DFT results

With hybrid DFT (HSE06), we obtain for a near-interface interstitial H atom in the Al2O3-on-GaN(0001) stack (a-Al2O3 on N-face GaN(000-1), interface 2, 2.0 Å into the a-Al2O3, 1 O neighbours for q = +1, 2 Al for q = -1) (remark: one site in one model; one charge is only metastable; this method missed its lab check) a defect transition level (+1/0) above E_V of GaN of 4.17 eV, an E_C − E_t (+1/0, GaN) of -0.96 eV, a (+1/0) charge transition level above the VBM of amorphous Al2O3 of 5.40 eV and a trap depth below the conduction band of amorphous Al2O3, +1/0 transition of 0.04 eV. With TASK, we obtain for an N vacancy near the interface of pseudomorphic Al0.25Ga0.75N on GaN(0001) (interface 2: N-polar GaN(000-1) against Al0.25Ga0.75N, site 0.9 Å into GaN with 1 Al and 3 Ga neighbours) (remark: one site in one model; the same calculation in HSE06 missed its lab check) a defect transition level (+3/+1) above E_V of GaN of 0.05 eV, a defect transition level (+1/0) above E_V of GaN of 2.78 eV and a defect transition level (0/-1) above E_V of GaN of 2.94 eV.